DFT results

We ran MS1 on TiTa₂Nb₃Ge₃ (space group R3) (remark: doubtful: the cell and its end members may not have kept one structure) and found that its mixing enthalpy with respect to R3 TiNb₅Ge₃ and R3 TiTa₅Ge₃ is -2.711 meV atom⁻¹.

When TiTa₄NbGe₃ (space group R3) is calculated with MS1 (remark: doubtful: the cell and its end members may not have kept one structure), the mixing enthalpy with respect to R3 TiNb₅Ge₃ and R3 TiTa₅Ge₃ is 2.428 meV atom⁻¹.